CsIBr2 in R-3m / r2SCAN+rVV10 / mean electron mass: 1.60 electron masses